Calculated properties

With DD-r2SCAN, we obtain for Sn incorporated on the Al sublattice in α-aluminum(III) oxide [R-3c] (net spin moment: 1 μB for charge 0, 0 μB for charge -1) (remark: one charge is never the lowest (negative U)) a mass-weighted displacement ΔQ between the charge states (0/-1) of 2.35 amu^½ Å and a largest displacement of an atom between the charge states (0/-1) of 0.17 Å.

With r2SCAN+rVV10, we obtain for the etch step (*N)SiF3 + HF(g) + H2O(g) → *NH + H2O(g) + SiF4(g) (HF breaking the last Si-N back bond, with H2O as the proton's relay; once the site has reacted with 2 HF) on β-Si$_3$N$_4$(0001) (OH: 6.0 nm⁻², NH: 6.0 nm⁻²) (1.50 nm² supercell) (remark: not checked against measurements; the reference surface relaxed to a lower form; the surface is metastable, as it has a lower form) a reaction energy (from the separated reactants to the separated products) of -0.74 eV, a reaction energy (from the separated reactants to the adsorbed products, before desorption) of -1.68 eV and a desorption energy of both gaseous products of 0.95 eV.

With r2SCAN on r2SCAN+rVV10 geometries, we obtain for a C atom (in C4H10AlO; bonded to H, O and 2 C) of the adsorbed product of the step O-H* + AlMe2(OiPr) → O-AlMe(OiPr)* + CH4 on hydroxylated hexagonal La2O3(0001), with 10.0 OH per nm² (coverage 0.83 per nm²) (remark: one of several forms of this termination; the surface is metastable, as it has a lower form; the product may have lower forms; a little less sure, as it converged slowly) a Bader charge of C (with the core hole, counting its charge) of -0.54 e and an adsorbate's gain of Bader electrons with the core hole (which overstates the charge transfer) of 0.11.

With RPBE, we obtain for diffusion of Mn along the (10-12)[1-210] symmetric tilt GB in hcp Ru (remark: the same calculation in r2SCAN missed its lab check) a segregation energy from its most stable site in bulk Ru (negative if bound) of -0.41 eV.

Calculations on the aqueous cleavage of the Si-O bond of Si(CH3)F2-OSiH3 (a cluster model of a low-k organosilicate) by water (3 further explicit waters, in pure water, an alternative to the lowest path found, associative path) with DLPNO-CCSD(T)/CBS//B3LYP-D4 plus ωB97M-V/SMD solvation (remark: this method missed its lab check) yield a Gibbs energy barrier at 25 °C (largest rise from the reactants or any minimum reached first) of 92.1 kJ/mol.

Calculations on Zr incorporated on the Si sublattice complexed with Zr incorporated on the Si sublattice in low quartz (silicon(IV) oxide) (charge -1, spin 1/2, about C1 symmetry, nucleus: O with 1 Si at 1.59 Å and 1 Zr at 1.97 Å, 4.64 Å from the atom with the most spin) with r2SCAN on HSE06 geometries (remark: a lower, rearranged state exists) yield a quadrupole coupling eQVzz/h of ¹⁷O of -2.60 MHz and a net spin on the atom (in its Voronoi cell) of 0.021 electrons.

Calculations on an In atom (bonded to 5 O; to 6 O without the defect; 2.28 Å from the defect) at an O vacancy (charge +2; the missing O was bonded to 1 In and 2 Ga; nearest metals In at 2.3 Å, Ga at 2.5 Å, Ga at 2.9 Å, Ga at 3.1 Å and Ga at 3.3 Å) in non-crystalline In-Ga oxide of metal composition In:Ga = 1:5 with r2SCAN (remark: such values missed their lab check, which had only other elements; a learned potential made the glass; includes a lasting rearrangement of the glass) yield a quadrupole coupling C_Q of ¹¹⁵In of -193 MHz and a field-gradient asymmetry η of 0.46.

Calculations on the reaction H(surface) + 1/2 Cl2(g) → Cl(surface) + 1/2 H2(g) on Ge(110):H, one H on each top Ge atom, after substituting Cl for 2.2 H per nm² (surface unit cell of 1.36 nm²) with RPBE//r2SCAN+rVV10 (remark: r2SCAN+rVV10 missed its lab check on metals) yield a mean reaction energy (from zero up to this coverage) of -1.38 eV.

With HISS, we obtain for interstitial H near the Si(110)/SiO$_2$ interface (on the a-SiO$_2$ side, 4.4 Å from interface 1, bonds: 1 O at charge +1, 1 Si at charge -1) (remark: one site in one model; shallow levels aren't counted; its rebonding leaves an atom further out short of a bond; its depth differs with its charge) a stable charge with the Fermi level at the VBM of Si of 1 e and a stable charge with the Fermi level at the CBM of Si of -1 e.

With optB88-vdW//rev-vdW-DF2, we obtain for Al(N,N'-diisopropylacetamidinate)(CH$_3$)$_2$* → Al(CH$_3$)$_2$* + N,N'-diisopropylacetamidinate* on Al-terminated NiAl(100) (iPr-amd: N,N'-diisopropylacetamidinate) (remark: this method puts whole depositions too far uphill) a reaction energy (each species adsorbed separately) of -0.41 eV.

With DD-PBE0 on HSE06 geometries, we obtain for S incorporated on the O sublattice complexed with F incorporated on the O sublattice in monoclinic hafnium(IV) oxide [P2$_1$/c] (charge 0, spin 1/2, on the O site with 3 Hf at a mean 2.08 Å and the O site with 3 Hf at a mean 2.08 Å, about C1 symmetry, nucleus: F with 3 Hf at 2.14 to 2.30 Å, part of the defect, 2.3 Å from the atom with the most spin) (remark: this charge is never the stable one) an isotropic ¹⁹F hyperfine coupling a of 68.4 MHz, an axial ¹⁹F hyperfine coupling b (A∥ = a + 2b) of 15.7 MHz and a net spin on the atom (in its Voronoi cell) of 0.048 electrons.

With r2SCAN+rVV10, we obtain for a shorted MFM stack of RuAl(110)/o-Hf$_{0.5}$Zr$_{0.5}$O$_2$(001) (Pca21)/RuAl(110) (8 cation planes thick, ordered alloy, CsCl-type RuAl strained to fit the film, abrupt single-domain model, polarization counted from cubic fluorite, with 1 O removed for each outermost cation at its top interface) (remark: not checked against measurements; such voltages were far off in lab checks, mostly with the wrong sign) a built-in voltage (top electron barrier minus bottom, at zero displacement field) of -0.74 V.

With r2SCAN+rVV10//rev-vdW-DF2, we obtain for SiF3CH3 adsorbed on Si-terminated Mo5Si3(110) (remark: the same calculation in rev-vdW-DF2 missed its lab check) an adsorption energy (negative if bound) of -0.34 eV and a formation energy (against CH4(g), SiH4(g), HF(g) and H2(g)) of -4.46 eV.

Calculations on a Si atom (in SiH3; bonded to 3 H, and to O of the surface) of reacted SiH3Cl (split into SiH3 (on O) and Cl (on Zr)) on bare, unpassivated (-111) surface of the monoclinic polymorph of ZrO$_2$ (adsorbate coverage of 0.75 per nm²) with r2SCAN on r2SCAN+rVV10 geometries (remark: other products may be lower) yield a Bader charge of Si (ground state) of 2.78 e, a Bader charge of Si (with the core hole, counting its charge) of 2.19 e and an adsorbate's gain of Bader electrons with the core hole (which overstates the charge transfer) of 0.32.

With r2SCAN with half a core hole, we obtain for an O atom (of a hydroxyl; neighbours Ga at 1.88 Å (which has 5 O), Zn at 1.90 Å (4 O); H at 0.989 Å; 0.99 Å from the defect) at interstitial H (charge +1; as a hydroxyl; nearest metals Ga at 2.4 Å, Zn at 2.5 Å, Zn at 2.6 Å, Ga at 2.7 Å and Ga at 3.0 Å) in non-crystalline Ga-Zn oxide of metal composition Ga:Zn = 2:1 (convolved with a 1 eV broadening function, energies calibrated on the observed peak of ZnO) (remark: not checked against measurements; a learned potential made the glass; includes a lasting rearrangement of the glass) a peak cross-section of the O K-edge absorption (1st of 4 peaks) of 0.64 Mb, a peak cross-section of the O K-edge absorption (2nd of 4 peaks) of 0.70 Mb, a peak cross-section of the O K-edge absorption (3rd of 4 peaks) of 1.16 Mb and a peak cross-section of the O K-edge absorption (4th of 4 peaks) of 1.21 Mb.

With optB88-vdW//rev-vdW-DF2, we obtain for H transfer to the surface (SiH$_4$* → SiH$_3$* + H*) on the Si-terminated TaSi$_2$(10-12) slab with a preadsorbed I layer of 6.5 atoms nm⁻² (1.53 nm² surface supercell) (remark: not checked against measurements; the surface itself rearranges; an adsorbed state may be short-lived; the layer rearranges into a higher form than its reference, and a lower one may exist; the search may have missed a lower arrangement of the layer) a reaction energy (each species adsorbed separately) of 0.93 eV.

With detailed balance with unit sticking on RPBE//rev-vdW-DF2, we obtain for AlHI2 adsorbed on Al/Cu-terminated θ-CuAl2(101) (remark: the same calculation in rev-vdW-DF2 missed its lab check on binding energies) a log10 of the desorption rate constant in s⁻¹ (200 °C) of 8.2, a log10 of the desorption rate constant in s⁻¹ (300 °C) of 9.6 and a log10 of the desorption rate constant in s⁻¹ (400 °C) of 10.6.

With HISS, we obtain for B incorporated on the Be sublattice in wurtzite beryllium monoxide [P6$_3$mc] (spin magnetic moments of 1 and 0 μB in charge states -2 and -3, respectively, metastable in charge state -2) (remark: one charge is never the lowest (negative U); such values missed their lab check) a relaxation energy (charge -2, from the geometry of charge -3) of 2.63 eV and a relaxation energy (charge -3, from the geometry of charge -2) of 2.58 eV.

Calculations on a surface In atom (bonded to 3 P, and to I of the adsorbate; 0.2 Å below the adsorbate-free surface's top heavy atom; one of 2 alike) beside reacted SiH2I2 (split into H2ISi (on In and P) and I (on In)) on bare (110) face of InP (adsorbate coverage of 0.68 per nm²) with r2SCAN ΔSCF on r2SCAN+rVV10 geometries (remark: its lab check passed, but had no case like this; its calibration, in a metal, may not carry over; other products may be lower) yield a core-level In 3d5/2 binding energy (from the vacuum level of the adsorbate-free surface, calibrated to one measured line) of 449.34 eV.

With rev-vdW-DF2, we obtain for the reaction CH3CH2OH* → CH3CH2O* + H* on Mo(110) precovered with 4.5 N(CH3)2 per nm² (1.12 nm² cell) (remark: the layer rearranges into a higher form than its reference, and a lower one may exist) a O-H distance in the transition state (breaking bond) of 1.27 Å, a magnitude of the transition state's imaginary frequency (rigid slab) of 1276 cm-1, a net Bader charge on the adsorbate in the transition state of -0.47 e and a zero-point correction to the forward barrier of -0.17 eV.

Calculations on a Ga atom (bonded to 5 O; 3.41 Å from the defect) at interstitial H (charge -1; as H on metal; nearest metals Zn at 1.6 Å, Ga at 1.8 Å, Ga at 2.4 Å, Ga at 2.8 Å and Ga at 2.9 Å) in a-InGaZnO (In:Ga:Zn = 1:4:1) with LAK on r2SCAN geometries (remark: such values missed their lab check; a learned potential made the glass; usually not the lowest form at this charge; includes a lasting rearrangement of the glass; the sign means little, as η is near 1) yield a quadrupole coupling C_Q of ⁷¹Ga of 10.3 MHz.

Calculations on the 180° domain wall on (11-20) in R3c LiNbO3 (the Y wall) with r2SCAN+rVV10 yield a wall width 2ξ of a tanh profile of 2.5 Å.

With r2SCAN+rVV10, we obtain for the etch step *GaCl2 + *N + HF(g) + H2O(g) → *GaCl2-F + *N-H + H2O(g), where F is shared with Ga (HF splitting its H-F bond over GaCl2 and N, with H2O as the proton's relay) on GaN(0001) with three Cl for every four top Ga atoms (surface unit cell of 1.05 nm²) (remark: not checked against measurements; a higher saddle may lie on the way; other bonds change too; the polar slab has an unscreened field; the product isn't quite the equation's; the saddle covers only a later part of the step; the saddle covers only part of the step) a reverse barrier (from the adsorbed products) of 1.31 eV.

Calculations on an In atom (with a share of the trapped electrons; neighbours O at 2.11, 2.21, 2.23, 2.37 and 2.38 Å; nearest metal In at 2.80 Å; 4.42 Å from the defect) at an O vacancy holding one H (charge -1; as H on metal; the missing O was bonded to 3 In and 1 Ga; nearest metals Ga at 2.0 Å, In at 2.3 Å, In at 2.3 Å, In at 2.4 Å and Ga at 2.8 Å) in amorphous In-Ga-Zn oxide (In:Ga:Zn = 2:3:1) with HSE06 ΔSCF on r2SCAN geometries (remark: not checked against measurements; a learned potential made the glass; it may ionize in a larger cell; metals trap two of the electrons, and in HSE06 such forms are almost never as stable as charge +1; includes a lasting rearrangement of the glass; without the cell's charged background, about 0.2 eV higher per unit of positive charge) yield a core-level In 3d binding-energy shift (relative to its element's mean in the defect-free film) of -0.78 eV.